First-principles data

We ran r²SCAN+rVV10 on a free-standing (010) film of 4 cation layers cut from polar orthorhombic (Pca21) Hf0.5Zr0.5O2 (polar axis c, Hf and Zr in alternate planes, with 2 × (O replaced by 2 F) on each face per 27 Å² cell) (remark: not checked against measurements; it may have no barrier to the lower form; only metastable; the k-mesh can miss a band edge) and found that its electron affinity (from the bulk band edge, face with the higher vacuum level) is 5.39 eV and its electron affinity (from the bulk band edge, face with the lower vacuum level) is 3.29 eV.

We ran r²SCAN+rVV10 on a free-standing HfO₂ slab (parent phase: antipolar orthorhombic Pbca, orientation: (001), cation layers: 8) (indexed on a 10.0 × 5.2 × 5.0 Å cell, bare) (remark: not checked against measurements; the k-mesh can miss a band edge) and found that its electron affinity (from the bulk band edge, mean of both faces) is 2.96 eV.

When a freestanding ZrO₂ membrane with (010) faces and 6 cation layers, derived from the polar oIII polymorph (Pca2_1) (polar axis c, with 2 × (O replaced by 2 F) on each face per 27 Å² cell) is calculated with one-shot HSE06 on r²SCAN+rVV10 orbitals and geometries (remark: not checked against measurements; it may have no barrier to the lower form; only metastable; the k-mesh can miss a band edge), the electron affinity (from the bulk band edge, face with the higher vacuum level) is 4.88 eV and the electron affinity (from the bulk band edge, face with the lower vacuum level) is 3.07 eV.

We ran one-shot HSE06 on r²SCAN+rVV10 orbitals and geometries on free-standing TiO₂ in the rutile structure (P42/mnm, (101) slab, thickness = 6 cation layers) (2×1 cell, with 5 HF taken up on each face per 50 Å² cell) (remark: not checked against measurements; some molecules are loosely bound and turn easily; sensitive to the arrangement of H; one-shot gaps come out too wide in this compound; the k-mesh can miss a band edge) and found that its electron affinity (mean of both faces) is 4.40 eV and its theoretical band gap (counting any surface states) is 3.99 eV.